According to SCAN, the (11-20) surface of Ga2AlAsSb2 [P3m1] (4.2 Å film) has an E_vac − E_VBM of 5.2 eV.
At the DFT (PBE) level, Al₅P₃Sb₂ [Cm, monoclinic] shows a formation energy per atom of -0.4 eV/atom.